{"compound": "B3 La1 O10 Sr4(130)", "space_group": "Cm", "method": "r²SCAN", "adsorption energy of NH3 on a metal or metalloid ion [eV]": -1.15}
{"compound": "KNaZnP2O7", "space_group": "P21/c", "method": "r²SCAN", "net moment [μB per atom]": 0.00}
{"compound": "TlAlSiO4", "space_group": "P21/c", "method": "r²SCAN", "remark": "without LO-TO splitting", "top optical phonon [cm⁻¹]": 1147}
{"compound": "Ge1 Hf3 O8", "space_group": "I-42m", "system": "potassium interstitial defect", "method": "r²SCAN, against HSE06's band edges", "defect's donor level, below the conduction-band bottom [eV]": 1.90, "defect's acceptor level, above the valence-band top [eV]": 4.48, "defect's deepest level, from the nearer band edge [eV]": 1.90}
{"compound": "In6 Mg2 Sn1", "space_group": "P-1", "method": "r²SCAN+rVV10", "elongation of the equilibrium shape": 1.07, "flatness of the equilibrium shape": 1.04, "share of the equilibrium shape on its main form of face [%]": 20, "mean surface energy of the equilibrium shape [J/m²]": 0.59, "formation energy of a 5 nm particle [eV per atom]": 0.069, "sphericity of the equilibrium shape": 0.93}
{"compound": "Bi2 Fe4 O9", "space_group": "Pbam", "method": "HSE06", "energy of formation [eV per atom]": -1.56}
{"compound": "Mn1 Mo2 Te4", "space_group": "C2/m", "method": "r²SCAN+rVV10", "largest atomic moment [μB]": 4.27, "magnetisation [T]": 0.00, "lead of parallel spins over the best other order [meV per magnetic atom]": -58}
{"compound": "Mg2GeSe4", "space_group": "Pnma", "method": "r²SCAN+rVV10", "volume [Å³ per atom]": 23.6}
{"compound": "Ti5Co6Al", "space_group": "Immm", "method": "r²SCAN", "bulk modulus [GPa]": 166}
{"compound": "Cd1 Cu2 S3 Se1 Si1(001)", "space_group": "Cm", "method": "r²SCAN", "remark": "may be polar", "surface energy [J/m²]": 0.99}
{"compound": "Ca3 O4 Sr1", "space_group": "Cmmm", "system": "neutral oxygen monovacancy, O-rich limit", "method": "r²SCAN", "defect formation energy [eV]": 7.12}
{"compound": "MgCdTe2", "space_group": "P-4m2", "method": "HSE06", "calculated band gap [eV]": 2.31}